## Ca2PdAu3In2 [P3m1]
r2SCAN results
unit-cell parameter a: 4.696 Å
length of lattice vector c: 9.130 Å

## Ti3AlC [C2/m, No. 12]
r2SCAN results
unit-cell parameter a: 5.893 Å
lattice constant b: 5.894 Å
length of lattice vector c: 4.167 Å